Simulation summary

ReMo3S7Se (P3m1) | r2SCAN+D3(BJ) | volume 18 Å³ per atom
hexagonal LiIO₃ | DFT (PBEsol) | static dielectric constant 9; vs measured: static permittivity = 6.6 (for longitudinal-wave transducer element)
Heusler TiRu2Ga (Fm-3m) | PBEsol+DMFT | largest lasting moment of a d shell in the paramagnet 0.102 μB | largest instantaneous moment of a d shell 1.510 μB | mass enhancement of the quasiparticles 1.154
RhAgP₂O₈ (C2/m), +1% biaxial strain in the (001) plane | MACE-MPA-0 (machine-learned potential) | energy relative to the unstrained cell 1.115 meV/atom | mean in-plane stress, positive in tension 1.359 GPa